Calculated properties

When MgZnO2 (R3m) (+2.25% uniaxial strain along [11-20]) is calculated with GGA-PBEsol, the K$_0$ is 129 GPa.